[PBEsol] AgAlSSe (space group I212121): atomic volume = 22 A^3/atom
[vdW-DF-cx] NbMo4Pt2Rh (space group P-4m2): electronic DOS in a window of about ±0.2 eV centered on the Fermi energy = 0.685 states/eV per atom